Calculated properties

cubic ordered MgHf0.75Zr0.25RhGa [P-43m, no. 215] was studied in PET-OMat-S (machine-learned potential), where its bulk modulus B0 equals 117 GPa.
Within PET-OMat-S (machine-learned potential), tetragonal Fe-Co-Zn compound FeCo5Zn2 [I4/mmm, no. 139] is found to have a bulk modulus B0 of 163 GPa.
KGeH3 [P21/m] was studied in PET-OMAD-S (machine-learned potential), where its bulk modulus B0 equals 12 GPa.
Within GGA-PBEsol, tetragonal ordered Rb0.5K0.5MgBi [P4mm, no. 99] is found to have a bulk modulus B0 of 20 GPa.
Within MACE-MPA-0 (machine-learned potential), rhombohedral scandium tin oxide (ScSnO2) [R-3m, no. 166] is found to have a bulk modulus B0 of 106 GPa.
tetragonal ordered Mg0.5Hg0.5Te [I-42d, no. 122] was studied in N12, where its bulk modulus B0 equals 36 GPa.
orthorhombic N1 Si1 Zr3 [Cmcm, no. 63] was studied in GGA-PBEsol, where its bulk modulus B0 equals 174 GPa.
Within AM05, cubic ordered Rb0.5K0.5CuH2 [F-43m, no. 216] (remark: doubtful: the cell's symmetry or starting geometry may have kept it from a lower structure) is found to have a bulk modulus B0 of 38 GPa.
Within MACE-MPA-0 (machine-learned potential), tetragonal Zr-Ti-Pd compound ZrTiPd [I4mm, no. 107] is found to have a bulk modulus B0 of 122 GPa.
monoclinic Li3 Lu3 S1 Se5 [Cm, no. 8] was studied in r²SCAN, where its bulk modulus B0 equals 47 GPa.
Within GGA-PBEsol, TaNb6Co6 [R-3m] is found to have a bulk modulus B0 of 234 GPa.
Within GGA-PBEsol, monoclinic Fe-Pd compound Fe5Pd7 [C2/m, no. 12] is found to have a bulk modulus B0 of 194 GPa.